{"formula": "BaSr2TeSe2", "sg": "Cc", "xc": "HSE06", "remark": "doubtful", "electron effective mass [m₀]": 0.38}
{"formula": "triclinic SiGeSe₂S₂", "sg": "P1", "case": "superlattice period 1 + 1", "xc": "r2SCAN+D3(BJ)", "electron effective mass [m₀]": 0.88}
{"formula": "tetragonal CsAgCdSe₂", "sg": "I-4m2", "xc": "PBEsol", "electron effective mass [m₀]": 0.14}
{"formula": "tetragonal Zn₂SSe", "sg": "I-42d", "xc": "PBEsol", "electron effective mass [m₀]": 0.13}
{"formula": "rhombohedral NbSeSH", "sg": "R3m", "case": "superlattice period 1 + 1", "xc": "HSE06+D3(BJ)", "electron effective mass [m₀]": 0.59}
{"formula": "orthorhombic ZnSnAsP", "sg": "I2₁2₁2₁", "case": "superlattice period 1 + 1", "xc": "HSE06", "electron effective mass [m₀]": 0.07}
{"formula": "trigonal AgAuAl₂S₄", "sg": "P3m1", "case": "superlattice period 1 + 1", "xc": "HSE06", "electron effective mass [m₀]": 0.36}
{"formula": "tetragonal Tl₂Ag₂SeS", "sg": "P4mm", "case": "superlattice period 1 + 1", "xc": "PBEsol", "remark": "doubtful: the gap is so narrow that the bands may be inverted", "electron effective mass [m₀]": 0.13}
{"formula": "monoclinic SnSeS", "sg": "Pc", "case": "superlattice period 2 + 2", "xc": "r²SCAN", "electron effective mass [m₀]": 0.32}
{"formula": "tetragonal titanium orthosilicate", "sg": "I4₁md", "xc": "PBEsol", "electron effective mass [m₀]": 1.87}
{"formula": "tetragonal GeSi₃", "sg": "I-42d", "xc": "LMBJ", "remark": "doubtful", "electron effective mass [m₀]": 0.29}
{"formula": "Sc2VPO8", "sg": "P2/c", "case": "2 + 2 superlattice", "xc": "r²SCAN", "electron effective mass [m₀]": 2.25}
{"formula": "trigonal BaGaSb", "sg": "P3m1", "xc": "AK13", "electron effective mass [m₀]": 0.32}
{"formula": "trigonal Cs₃RbK₂As₂", "sg": "P3m1", "xc": "r²SCAN", "electron effective mass [m₀]": 0.18}
{"formula": "tetragonal Ba₂ZrTiO₆", "sg": "P4/mmm", "case": "superlattice period 1 + 1", "xc": "r²SCAN", "remark": "doubtful", "electron effective mass [m₀]": 0.75}
{"formula": "NaSrSb", "sg": "F-43m", "xc": "PBEsol", "electron effective mass [m₀]": 0.18}
{"formula": "monoclinic Ba₄AgAuO₄F₂", "sg": "C2/m", "xc": "HSE06", "remark": "doubtful", "electron effective mass [m₀]": 0.88}
{"formula": "Pb4Cd2Se3S3", "sg": "Pmmn", "case": "2 + 2 superlattice", "xc": "r²SCAN", "electron effective mass [m₀]": 0.19}
{"formula": "rhombohedral sodium tantalum oxide", "sg": "R3c", "xc": "WC", "electron effective mass [m₀]": 0.52}
{"formula": "cubic lanthanum aluminum oxide", "xc": "LDA", "electron effective mass [m₀]": 0.51}
{"formula": "rhombohedral K₂TaNbO₆", "sg": "R3m", "case": "superlattice period 2 + 2", "xc": "HSE06", "electron effective mass [m₀]": 0.62}
{"formula": "monoclinic CaMgPN₃", "sg": "Cm", "case": "superlattice period 1 + 1", "xc": "PBEsol", "electron effective mass [m₀]": 0.39}
{"formula": "TlRbLi2TeSe", "sg": "Pm", "case": "2 + 2 superlattice", "xc": "r²SCAN", "remark": "doubtful", "electron effective mass [m₀]": 0.37}
{"formula": "tetragonal AgScS₂", "sg": "I-42d", "xc": "TASK", "electron effective mass [m₀]": 1.12}
{"formula": "monoclinic AgAuSnO₂", "sg": "C2/c", "xc": "PBEsol", "electron effective mass [m₀]": 0.41}
{"formula": "cubic MgVIrZn", "sg": "F-43m", "xc": "HSE06", "electron effective mass [m₀]": 0.99}
{"formula": "LN-type zinc tin trioxide", "xc": "HSE06", "electron effective mass [m₀]": 0.23}
{"formula": "monoclinic CsHTe", "sg": "P2₁/m", "xc": "HSE06", "electron effective mass [m₀]": 0.40}
{"formula": "trigonal Na₂SrSeS", "sg": "P-3m1", "case": "superlattice period 2 + 2", "xc": "r²SCAN", "electron effective mass [m₀]": 0.28}
{"formula": "MgZnS2", "sg": "P3m1", "case": "2 + 2 superlattice", "xc": "mTASK", "electron effective mass [m₀]": 0.32}
{"formula": "Bi2VSbO8", "sg": "P2/c", "case": "2 + 2 superlattice", "xc": "r²SCAN", "electron effective mass [m₀]": 1.49}
{"formula": "AgGa2S3Br", "sg": "Cm", "xc": "r²SCAN", "electron effective mass [m₀]": 0.26}